{"compound": "Pd2Cu5Ag", "space_group": "I4/mmm", "method": "r²SCAN", "imaginary part of the interband dielectric function at 0.5 eV": 9.7, "imaginary part of the interband dielectric function at 0.75 eV": 6.9, "imaginary part of the interband dielectric function at 1 eV": 14, "imaginary part of the interband dielectric function at 1.25 eV": 27, "imaginary part of the interband dielectric function at 1.5 eV": 21, "imaginary part of the interband dielectric function at 2 eV": 14}
{"compound": "Pt", "space_group": "I4/mmm, #139", "method": "r²SCAN", "imaginary part of the interband dielectric function at 0.5 eV": 173, "imaginary part of the interband dielectric function at 0.75 eV": 95, "imaginary part of the interband dielectric function at 1 eV": 66, "imaginary part of the interband dielectric function at 1.25 eV": 44, "imaginary part of the interband dielectric function at 1.5 eV": 33, "imaginary part of the interband dielectric function at 2 eV": 24}
{"compound": "Sc2NiCu3", "space_group": "R-3m, #166", "method": "r²SCAN", "imaginary part of the interband dielectric function at 0.5 eV": 76, "imaginary part of the interband dielectric function at 0.75 eV": 44, "imaginary part of the interband dielectric function at 1 eV": 33, "imaginary part of the interband dielectric function at 1.25 eV": 28, "imaginary part of the interband dielectric function at 1.5 eV": 26, "imaginary part of the interband dielectric function at 2 eV": 15}
{"compound": "Ho5Ir3", "space_group": "P63/mcm, #193", "method": "r²SCAN", "imaginary part of the interband dielectric function at 0.5 eV": 61, "imaginary part of the interband dielectric function at 0.75 eV": 48, "imaginary part of the interband dielectric function at 1 eV": 42, "imaginary part of the interband dielectric function at 1.25 eV": 41, "imaginary part of the interband dielectric function at 1.5 eV": 32, "imaginary part of the interband dielectric function at 2 eV": 22}